Simulation summary

According to HSE06, the (110) TiAuZn₂ surface (F4̄3m) (6.6 Å thick layer) has a computed electronic band gap of 0.00 eV.
According to TM, a Ba substitutional on Sr (BaSr) in Sr₂CaAl₉ (R3̄m) (1 of 8 replaced) (remark: doubtful: it includes the strain energy of another functional's geometry) has a substitution energy of 0.22 eV.
At the TASK level, a 2D form of vanadyl phosphate (P4/nmm) (1L) shows a hole effective mass (harmonic mean over directions) of 1.625 m_0.
According to PET-OMat-S (machine-learned potential), the (101̄0) TaCrAlC surface (P6₃mc) (5.1 Å thick layer) has a surface energy γ of 2.46 J/m^2.
According to PET-OMat-S (machine-learned potential), Na₄La₂TcReN₈ (C2) (remark: doubtful: the cell and its end members may not have kept one structure) has an energy of mixing ΔE_mix (reference states: Na₂LaReN₄ and Na₂LaTcN₄, both in space group I4̄) of 0.095 meV per atom.
According to PBEsol, the (101̄1) HgAs₂ surface (P3̄m1) (11.1 Å thick layer) has a surface energy γ of 0.51 J/m^2.
At the PBEsol level, ZnGa2S2Te2 (P1) shows a hole effective mass (harmonic mean over directions) of 0.289 m_0, an isotropic shear modulus μ (Hill approximation) of 24.10 GPa, a Hill Young's modulus E_H of 60.36 GPa, a Poisson's ratio (Voigt–Reuss–Hill average) of 0.253, a longitudinal wave speed c_L in a polycrystal of 3.829 km s⁻¹ and a polycrystalline transverse sound velocity of 2.203 km s⁻¹.
According to HSE06, the (11-20) surface of BeZn3Se4 (R3m) (5.8 Å film) has a surface energy γ of 0.38 J/m^2.
At the PBEsol level, the (101̄0) CsKNa₂Te₂ surface (P3̄m1) (9.3 Å thick layer) shows a surface energy γ of 0.48 J/m^2.
According to r2SCAN, the (101̄1) Ta₂Mo₅ surface (R3̄m) (11.4 Å thick layer) has a work function φ of 3.86 eV.
According to LAK, Sc₂NiPtCu₂Sn₂ (P4̄m2) has a volume of 16.9 A^3/atom.
At the PBEsol+DMFT level, Zr₂Co₂Sn (Cmmm) shows a largest lasting magnetic moment of any d shell in the paramagnetic regime of 0.168 μ_B, a highest instantaneous on-site magnetic moment of the d electrons of 1.427 μ_B and a ratio of the quasiparticle effective mass to the band mass of 1.230.
According to MS1, a neutral vacant In site (VIn) (site 1 of 4) in In₂GaP₂As (Cm) (supercell size: 36 atoms, reference: pure elements) (remark: doubtful: it includes the strain energy of another functional's geometry) has an E_form of 4.19 eV.
According to MACE-MPA-0 (machine-learned potential), Ru₂Ni₃Cu₂ (R3̄m) has a lowest Γ-point phonon frequency excluding acoustic modes (imaginary reported as negative) of 55.35 1/cm.
According to r2SCAN+rVV10, a sheet of Ge2SeTe (Pmc21) (1 layer) (remark: doubtful) has an E_vac − E_VBM of 4.44 eV.
According to r2SCAN, Zn substituting for Ge in W3Mo2Ge2Si8 (C2/m) (1 in 6) has a unit-cell edge length a of 7.912 Å, a cell length b of 4.561 Å, a c-axis length of 12.06 Å, an avg. dopant–NN distance (10 neighbors) of 2.638 Å and a change in average atomic volume of -0.080 %.
According to PBEsol, GdLuO₃ (Pnma) has a largest atomic spin magnetic moment of 6.847 μ_B.
At the r2SCAN level, RbCuMnS₂ (I4̄m2) shows a largest atomic spin magnetic moment of 4.268 μ_B.
At the HSE06 level, a neutral H interstitial in Hf6PtAl2 (P-62m) (27-atom cell) shows a density of states N(E) averaged over approximately E_F ± 0.4 eV of 0.532 states/eV per atom.
At the vdW-DF3-opt1 level, PdB₁₁Si₄ (P1) (small pair separation) shows a computed widest gap in the density of states around E_F of 0.484 eV and a computed gap between the highest occupied and lowest unoccupied levels of 0.484 eV.
At the r2SCAN+D3(BJ) level, Mo₃ReS₄Se₄ (P3m1) shows a density of states N(E) averaged over approximately E_F ± 0.4 eV of 0.332 states/eV per atom.
According to r2SCAN, Ba₄Mg₂AsO₅ (P1) (middle impurity pair) has a shortest As–As distance of 2.513 Å.
At the LDA level, a Ni substitutional on Al (NiAl) (5-fold site) in Ca₂MgZn₄Al₃ (C222) (1 of 9 replaced) (remark: doubtful: it includes the strain energy of another functional's geometry) shows a substitution energy of 0.57 eV.
According to BEEF-vdW, the (100) MnAu₃ surface (I4/mmm) (8.0 Å thick layer) has a work function φ of 4.95 eV.